Compound, Symmetry, System, Theory, Remark, Result
trigonal Pt₂NiSc₃, "P-3m1, no. 164", -, DFT-PBEsol, -, electronic DOS in a window of about ±0.4 eV centered on the Fermi energy 0.661 states/eV per atom; formation energy referenced to the Pm-3m phases of ScNi and ScPt -15.99 meV per atom
monoclinic Bi₂CdCaS₄Br₂, "C2/m, no. 12", -, DFT-r2SCAN, -, average electron effective mass 0.41 m0
trigonal Al₉CuTi₂, "P-3m1, no. 164", -, DFT-r2SCAN, -, basal-plane ρ_e-ph at 300 K 13.78 μΩ·cm; phonon-limited resistivity along the c axis at 300 K 29.28 μΩ·cm; dimensionless electron–phonon coupling λ_el-ph 0.403; mean free path l_e of conduction electrons at 300 K 8.153 nm
trigonal Mg₄HgCdS₆, "P3m1, no. 156", -, DFT-PBEsol, -, average electron effective mass 0.20 m0
cubic Cu₃Ta, "Pm-3m, no. 221", -, DFT-HSE06, -, volume 13.8 Å3/atom
Sb2Ti4O11, C2/m, -, DFT-HSE06, -, minimum optical phonon frequency ω_min at the Γ point (imaginary modes negative) -167.7 1/cm
trigonal CdSr₂I₆, "P-31m, no. 162", -, rVV10, without LO-TO splitting, ω_max(Γ) 138 1/cm
InB3AsSb3, P3m1, -, DFT-r2SCAN, -, volume 21.0 Å3/atom
tetragonal Ca₄AsSbO, "I4mm, no. 107", -0.8% biaxial strain in the (100) plane, DFT-HSE06, without LO-TO splitting, ω_max(Γ) 393 1/cm
Ta3W5N8, C2/m, -, DFT-PBEsol, -, K_0 390 GPa
trigonal CuAcTeO₆, "P312, no. 149", +2.4% shear strain between [11-20] and [0001], r2SCAN+rVV10, -, net magnetization 0.22 Bohr magnetons per atom
orthorhombic Sn₃Pt₃Zr₂Hf, "Amm2, no. 38", on the lattice of HfZr2Pt3Zn3, DFT-r2SCAN, -, avg. NN distance r_NN 2.669 angstrom; avg. NN distance at the Sn site (4 neighbors) 2.628 angstrom
hexagonal CuRu₅, "P-6m2, no. 187", -, rev-vdW-DF2, -, volume 13.4 Å3/atom
orthorhombic PdSr₂O₄, "Cmmm, no. 65", -, SCAN+rVV10, -, E_f -2.09 eV per atom
rhombohedral KHBr₂, "R-3m, no. 166", -, optPBE-vdW, -, E_f -1.17 eV per atom
hexagonal Cs₃BO₃, "P6₃/m, no. 176", -, DFT-r2SCAN, -, E_f -2.05 eV per atom